Simulation summary

compound  symmetry  functional  net magnetization [Bohr magnetons per atom]
MgMnC2O6  R-3  r²SCAN  0.50